Computed values

PBEsol+DMFT run on potassium manganese vanadium fluoride (KMnVF₆) [P312, #149], (112̄0) surface, 5.5 Å thick finished: largest lasting magnetic moment of any d shell in the paramagnetic regime = 4.908 μ_B, maximum instantaneous local moment of a d shell = 4.917 μ_B
LDA run on RbCl₂F [P4/mmm, #123], V_Cl× center, simulation box of 32 atoms finished: total magnetization of the cell = 1 μ_B, maximum spin magnetic moment on a single atom = 0.648 μ_B
SevenNet-l3i5 (machine-learned potential) run on ordered Ba₀.₅Sr₀.₅LaAl₂O₆ [I4/mmm, #139] finished: incompressibility = 172 GPa
PET-OMat-S (machine-learned potential) run on molybdenum diarsenide (MoAs₂) [C2/m, #12], (110) surface, 9.1 Å thick finished: specific surface energy = 1.05 J/m²
rVV10 run on alpha-arsenic telluride [C2/m, #12], vanadium substituting for tellurium (site 1 of 3), 16.7% V substitution (remark: doubtful: the moment doesn't fit the electron count, so bands are partly filled on this k-mesh) finished: total magnetization of the cell = 1.362 μ_B, maximum spin magnetic moment on a single atom = 1.319 μ_B
HSE06 run on rhombohedral germanium telluride, Nb_Ge center, substituted fraction x = 1/27 finished: substitutional energy = 0.21 eV
PET-OMat-S (machine-learned potential) run on Ga8S8TeSe3 [Pmm2] finished: incompressibility = 26 GPa
HSE06 run on Rb₅AuO₂Te [P4/mmm, #123] finished: G_Hill = 9.70 GPa, isotropic Young's modulus in the Voigt–Reuss–Hill (VRH) scheme = 25.23 GPa, c11 = 37.49 GPa, c12 = 8.34 GPa, c13 = 13.66 GPa, c33 = 46.24 GPa
PBEsol run on CsCl-type RhIn, Zr_In center, 3.7% Zr substitution finished: N(E) within ~0.4 eV of EF = 0.520 states/eV per atom
v2-sregTM run on PdSiS₃ [C2/m, #12], Bi_Pd center, substituted fraction x = 1/6 (remark: doubtful) finished: total magnetization of the cell = 0.001 μ_B, maximum spin magnetic moment on a single atom = 0.001 μ_B
PET-OMat-S+D3(BJ) (machine-learned potential) run on CrSiTe3 [R-3], sheet, 2 layers finished: cleavage energy = 0.45 J/m²
r2SCAN+D3(BJ)-ATM run on MgTiGa₂ intermetallic [P4/mmm, #123], Sn_Mg center, substituted fraction x = 1/8 finished: N(E) within ~0.4 eV of EF = 0.424 states/eV per atom
r2SCAN+D4 run on SrHOI [P6₃mc, #186], (112̄0) surface, 10.5 Å thick finished: electron affinity (EA) = 1.56 eV
HSE06 run on HfPtNiZn intermetallic [F4̄3m, #216], V_Pt× center, 32-atom supercell, elemental reference states (remark: doubtful: it includes the strain energy of another functional's geometry) finished: energy of formation = 2.38 eV
PBEsol+DMFT run on L12 NbRu3 [Pm-3m], Zr substituting for Nb, 25% Zr finished: largest lasting magnetic moment of any d shell in the paramagnetic regime = 0.151 μ_B, maximum instantaneous local moment of a d shell = 1.704 μ_B
PBEsol run on copper mercury gallium telluride (CuHg₂GaTe₄) [I4̄2m, #121], Pb_Cu center, substituted fraction x = 1/4 (remark: doubtful) finished: substitutional energy = 0.96 eV
r2SCAN+rVV10+SOC run on strontium tantalum fluoride (SrTaF₇) [P2₁/m, #11], (010) surface, 10.8 Å thick finished: ionization energy = 9.59 eV
GFN1-xTB (tight binding) run on Ge₂SiC [R3m, #160], Si_C× center, simulation box of 28 atoms finished: N(E) within ~0.4 eV of EF = 0.225 states/eV per atom
PBEsol run on vanadium ruthenium silicide (V₅Ru₆Si) [Cmmm, #65], v_V× center (next to 8 Ru), simulation box of 36 atoms finished: N(E) within ~0.4 eV of EF = 0.930 states/eV per atom
r2SCAN run on tantalum carbide (Ta₃C₂) [R3̄m, #166], Zr_Ta center (6-fold site), substituted fraction x = 1/21 finished: substitutional energy = -0.62 eV
r2SCAN run on MgZr₂In intermetallic [I4/mmm, #139], (100) surface, 4.4 Å thick finished: N(E) within ~0.2 eV of EF = 1.517 states/eV per atom
rev-vdW-DF2 run on hafnium antimonide (Hf₅Sb₃) [Fmmm, #69] finished: N(E) within ~0.4 eV of EF = 0.487 states/eV per atom
PBEsol+DMFT run on iridium manganese oxide (IrMnO₄) [I4₁md, #109], Oᵢ× center, simulation box of 24 atoms finished: largest lasting magnetic moment of any d shell in the paramagnetic regime = 2.942 μ_B, maximum instantaneous local moment of a d shell = 3.140 μ_B
r2SCAN+SOC run on yttrium hafnium nitride (Y₂Hf₂N₃) [C2/m, #12] (remark: doubtful: it includes the strain energy of another functional's geometry) finished: ΔHf = -1.68 eV per atom
optPBE-vdW run on Y₅Zn₂Bi intermetallic [I4/mcm, #140], Zr_Y center (14-fold site), substituted fraction x = 1/20 finished: N(E) within ~0.4 eV of EF = 1.023 states/eV per atom
PBEsol run on Sc₄FeRh₃ intermetallic [I4/mmm, #139], (100) surface, 4.5 Å thick finished: N(E) within ~0.2 eV of EF = 1.226 states/eV per atom, spin polarization around the Fermi energy = -47.18 %, maximum spin magnetic moment on a single atom = 2.022 μ_B
HSE06 run on thallium zinc tin selenide (Tl₂ZnSnSe₄) [I4̄2m, #121], (100) surface, 12.0 Å thick finished: average nearest-neighbor distance = 2.726 Å, film thickness (nucleus to nucleus) = 10.76 Å, minimum interatomic distance = 2.488 Å
MACE-MPA-0 (machine-learned potential) run on tialite (aluminum titanate), B_Al center, substituted fraction x = 1/12 finished: substitutional energy = 3.05 eV
HSE06 run on Sc₃SiC [Pm3̄m, #221], Sn_Si center, substituted fraction x = 1/8 finished: N(E) within ~0.4 eV of EF = 0.361 states/eV per atom
PET-OMAD-S (machine-learned potential) run on Ga5NAs4 [Imm2] finished: ΔHf = -0.25 eV per atom
LAK run on cesium magnesium bromide (CsMgBr₃) [P6₃/mmc, #194], (101̄0) surface, 13.1 Å thick finished: ionization energy = 6.15 eV
HSE06 run on cesium vanadium nitride (CsVN₂) [I4₁/amd, #141] finished: calculated bandgap energy = 1.27 eV